First-principles data

A missing Ga atom paired with a Sn dopant on a Ga site (v_Ga–Sn_Ga) in hexagonal GaN (net spin moment: 2 μB for charge 0, 1 μB for charge -1) was studied in DFT (r2SCAN) (remark: such barriers missed their lab check, and real ones can be far lower), where its Marcus capture barrier (hole capture at charge -1) equals 0.25 eV.

Within hybrid DFT (HSE06), a Tc dopant on a Si site (Tc_Si) in 4H-SiC (P6₃mc, no. 186) (k configuration on the Si sublattice, M(q = +1) = 2 μ_B, M(q = 0) = 1 μ_B) (remark: such barriers missed their lab check, and real ones can be far lower) is found to have a Marcus capture barrier (electron capture at charge +1) of 1.57 eV, a classical capture barrier from the configuration-coordinate curves (hole capture at charge 0) of 1.78 eV and a Marcus capture barrier (hole capture at charge 0) of 1.85 eV.

Within DFT (r2SCAN), an Au dopant on a Si site (Au_Si) in β-Si₃N₄ (P6₃/m, no. 176) (net magnetization 0 μB (q = -1), 1 μB (q = -2), metastable geometry for q = -1) (remark: a lower electronic state was found; such barriers missed their lab check, and real ones can be far lower) is found to have a Marcus capture barrier (hole capture at charge -2) of 0.49 eV.

Within HISS, a missing Zn atom (v_Zn) in zincite (ZnO) (net spin moment: 2 μB for charge 0, 1 μB for charge -1) (remark: such barriers missed their lab check, and real ones can be far lower) is found to have a Marcus capture barrier (electron capture at charge 0) of 0.36 eV and a Marcus capture barrier (hole capture at charge -1) of 0.02 eV.